Simulation summary

formula, space group, theory, remark, ΔE_mix vs. Pm3̄m VRu and Pm3̄m CrRu [meV per atom]
cubic VCr₃Ru₄, "Im3̄m, #229", r²SCAN, doubtful: the cell and its end members may not have kept one structure, -35.77